Simulation summary

compound; space group; case; theory; remark; result
Be4ZnS5; I-4m2; -; r2SCAN meta-GGA; -; reciprocal of the direction-averaged inverse hole effective mass 0.550 m₀
Zn3Pd5; Cmmm; biaxially strained by -3% in the (010) plane; r2SCAN meta-GGA; -; "lattice parameter a 6.643 angstrom; b lattice parameter 8.512 angstrom; c 3.950 angstrom; ρ_calc 10.83 g/cm^3; avg. NN distance rNN 2.557 angstrom; shortest Pd–X distance (X in the first shell) 2.470 angstrom"
Sn2Mo; Fddd; -; SCAN+rVV10; -; DOS near EF (about ±0.4 eV) 0.477 states/eV per atom
C8H7ClO2Ru; P-1; biaxially strained by +3% in the (001) plane; r2SCAN+D3(BJ); -; cell volume per atom 12.0 A^3/atom
CoTiSi; Pnma; +2% [100] uniaxial strain, lateral dimensions fixed; vdW-DF3-opt2; -; DOS near EF (about ±0.4 eV) 0.763 states/eV per atom
ordered AgAl0.25Ga0.75Se2; C2; -; r2SCAN meta-GGA; -; theoretical band gap 1.01 eV
WRb2ClI2Br3; Fmm2; under uniaxial strain of +0.5% in the [100] direction; vdW-DF3-opt1; -; theoretical band gap 0.00 eV
AsS; P63/mmc; at 4.5 GPa; DFT-LDA; doubtful; average electron speed at the Fermi level 9.288 10⁵ m/s